Sr4CaSe5 (I4/mmm); r2SCAN+rVV10; shear elastic modulus: 31.8 GPa; elastic modulus (E): 78.1 GPa; Poisson's ratio: 0.23; ρ: 4.42 g/cm3; hydrostatic bulk modulus: 47.8 GPa; universal anisotropic index: 0.64